Computed values

Crystal; Symmetry; Functional; Result
BaAuSbSe3; P2_1/m; HSE06; calculated bandgap energy 0.00 eV
Co4Pd; P-3m1; PBEsol; "cell length a 2.546 Å; unit cell dimension c 20.30 Å; mass density 9.973 g/cm³; mean NN distance 2.436 Å; minimum distance between any two atoms 2.391 Å"